First-principles data

## Ge2BiSbTe5 in R3m, Cu substituting for Ge (site 1 of 2), 25% Cu
LDA results
calculated occupied-unoccupied gap: 0.000 eV